DFT (PBEsol) predicts that CaAuAg$_3$ in I4mm has a calculated band gap E$_g$ of 0.00 eV.